Computed values

Formula	Symmetry	Case	Functional	Remark	⁶⁹Ga A-tensor eigenvalue of least magnitude [MHz]	Gallium-69 hyperfine parameter along the principal axis of second-strongest coupling [MHz]	⁶⁹Ga A-tensor eigenvalue of largest magnitude [MHz]
beta-Ga2O3	C2/m	point defect Sr_Ga, charge +1, spin 1, on the Ga site with 6 O at a mean 2.00 Å, about Cs symmetry, nucleus: Ga with 4 O at 1.82 to 1.87 Å, 2.9 Å from the atom with the most spin, mean of 2 alike	HSE06	a lower, rearranged state exists; the isotropic part lacks core polarization	-17.6	-18.1	-19.0
wurtzite GaN	P63mc	Fe on Ga's site next to In on Ga's site, charge +1, spin 2, about Cs symmetry, nucleus: Ga with 4 N at 1.93 to 1.99 Å, 3.16 Å from the atom with the most spin, mean of 2 alike	HSE06	the isotropic part lacks core polarization	13.8	14.6	16.7
α-Al2O3	-	(Y_Al + Ga_Al) complex, charge -1, spin 1/2, about C1 symmetry, nucleus: Ga with 4 O at 1.88 to 2.23 Å, part of the defect and with the most spin	HSE06	this charge is never the stable one; the isotropic part lacks core polarization	7148	7151	7265
InGaZnO4	P2/m	point defect W_Ga, Ga and Zn ordered in rows, charge +1, spin 1, about Cs symmetry, nucleus: Ga with 5 O at 1.86 to 2.17 Å, 3.36 Å from the atom with the most spin, mean of 2 alike	HSE06	the isotropic part lacks core polarization	12.8	13.5	14.9
zinc-blende GaP	F-43m	Pd on Ga's site, charge 0, spin 3/2, about Td symmetry, nucleus: Ga with 4 P at 2.36 Å, 6.67 Å from the atom with the most spin, mean of 12 alike	HSE06	the ground state is unsure; the isotropic part lacks core polarization	-2.24	-2.40	-2.57
zinc-blende GaAs	-	point defect Ir_i, charge +2, spin 1/2, about Cs symmetry, nucleus: Ga with 4 As at 2.46 to 2.47 Å, 4.14 Å from the atom with the most spin	HSE06	rough, as it's sensitive to the k-mesh; the isotropic part lacks core polarization	81.1	81.2	99.8
4H-SiC	-	(Ga_Si + Cl_C) complex, 4H polytype, charge +1, spin 1/2, on the hexagonal site of C and the hexagonal site of Si, about Cs symmetry, nucleus: Ga with 3 C at 1.93 Å and 1 Cl at 2.36 Å, part of the defect, 3.9 Å from the atom with the most spin	HSE06	rough, as it's sensitive to the k-mesh; the isotropic part lacks core polarization	4.50	4.65	4.96